Within DFT (r2SCAN), orthorhombic CuSiO₃ (Pnma) is found to have a ρ of 4.51 g/cm3, a formation energy ΔE_cp relative to the most competing phases of 109 meV atom⁻¹ and an atomisation energy per atom of 5.43 eV atom⁻¹.
Within DFT (r2SCAN), monoclinic CaSi₂Sb (P2₁) is found to have a formation enthalpy of -0.26 eV atom⁻¹.
Within DFT (r2SCAN), triclinic copper indium oxide (CuInO) (P1) is found to have a formation enthalpy of -0.98 eV atom⁻¹.
Within DFT (r2SCAN), cubic calcium copper oxide (CaCu₆O₈) (Fm3̄m) is found to have an atomic volume of 12.8 A^3/atom.